Computed values

crystal & space group & system & functional & remark & highest Γ-point phonon frequency [1/cm] \\
\hline
CuPt-ordered Ga2PAs & R3m & +2.25% equibiaxial strain in (0001) & PET-MAD-S 1.6 (machine-learned potential) & without LO-TO splitting & 339 \\